First-principles data

SnRb$_{2}$F$_{6}$ [P$\bar{3}$m1, no. 164], cell parameters taken from Cs$_{2}$SnF$_{6}$ / HSE06@PBE / calculated lowest direct band-gap energy E$_{dir}$ 7.565 eV
NaLiTaNbO6 [R3], +1.2% biaxial strain in the (0001) plane / PET-MAD-S 1.6+D3(BJ) (machine-learned potential) / elastic strain energy 2.382 meV/atom / average in-plane stress (tensile positive) 2.714 GPa
Ca3MnO4 [C2/m], +0.5% biaxial strain in the (010) plane / DFT-PBEsol / atomic volume 12.9 Å3/atom
ZnCd$_{2}$MnO$_{4}$ [P3m1, no. 156] / DFT-PBEsol / net magnetization 0.60 μB per atom